Computed values

Within DFT-r2SCAN, the Sn7Ir3 (211) surface (Im-3m) is found to have an electron work function of 4.29 eV.
Within r2SCAN+rVV10, Sc6Bi5Te (C2/m) is found to have a formation energy of -0.95 eV per atom.